According to DFT (r2SCAN), CuLaMg4 (#51) has an average Bader charge of La of 1.01 e, an average Bader charge of Mg of 0.68 e and an average Bader charge of Cu of -3.73 e. According to r2SCAN shifted to the HSE06 gap with spin–orbit coupling, Ag3BiSb2S6 (P-1) has a RI at 589 nm (almost normal to the bc plane) of 3.83, a refractive index (589 nm, 37° from c) of 3.95 and a refractive index at 589 nm in a direction 47° from the b axis of 4.22. At the DFT (r2SCAN) level, ordered Fe3Ga0.2Al0.8 (#123) shows an occupation n_3p per Al atom of 2.6 and an occupied Al 3p band center relative to the Fermi level of -3.95 eV. At the r2SCAN+rVV10 level, PSr3 (#62) shows a volume of 38.5 Å3/atom. At the DFT (r2SCAN) level, BaCuIn2Ge (I4mm) shows an EFG tensor eigenvalue V_zz for Ge of -2.63 ×10²¹ V/m², a Ge-site field-gradient asymmetry parameter of 0.00, an absolute value of eQV_zz/h at the germanium nucleus of 12.5 MHz and a highest Ge NQR frequency of 2.08 MHz. At the DFT (r2SCAN) level, Pd8CuAs2 (Cm) shows a volume of 15.2 Å3/atom. At the r2SCAN+rVV10 level, Gd6NiTe2 (#189) shows a mean Gd Bader volume of 23.4 Å³, a mean Ni Bader volume of 27.6 Å³ and a mean Te Bader volume of 37.2 Å³. At the r2SCAN+U level, AlF6FeK (#15) shows a magnetic moment of 0.44 μB per atom. At the DFT (r2SCAN) level, Nb3Ga2 (P4/mbm) shows a real part of the dielectric function at 633 nm of 4.6 and an imaginary part of the dielectric function at 633 nm of 20. According to DFT (r2SCAN), Ge4LaPt2Sr (#38) has an occupation n_5d per La atom of 2.1, an occupied La 5d band center relative to the Fermi level of -2.63 eV, an occupation n_4f per La atom of 0.2, an occupied La 4f band center relative to the Fermi level of -1.87 eV, an occupation n_5d per Pt atom of 9.0 and an occupied Pt 5d band center relative to the Fermi level of -4.05 eV. According to r2SCAN+rVV10, Br6CaErTl (#163) has an electron band mass of 1.20 mₑ. According to DFT (r2SCAN), Al3BaSi (#107) has a CIELAB lightness L* of 81, a colour parameter a* of 0.00, a colour coordinate b* of -3 and a CIE 1976 a,b chroma of 3. At the DFT (r2SCAN) level, Cl2LaO2Pm (#99) shows a volume of 18.9 Å3/atom. According to DFT (r2SCAN), BiCmRu2O7 (#74) has a volume of 12.6 Å3/atom. According to DFT (r2SCAN), Ti2Zn5Sn (Pbam) has a CIELAB lightness L* of 75, a colour parameter a* of -1, a colour coordinate b* of 9 and a CIE 1976 a,b chroma of 9. At the DFT (r2SCAN) level, SrLaMg2 (Fm-3m) shows a mean Sr Bader volume of 23.5 Å³, a mean La Bader volume of 36.9 Å³ and a mean Mg Bader volume of 37.9 Å³.